Simulation summary

Within PBEsol, calcium titanium trioxide (Pm-3m, cubic) (on the lattice of PbTiO3) (remark: doubtful) is found to have a hole effective mass (harmonic mean over directions) of 1.272 m0.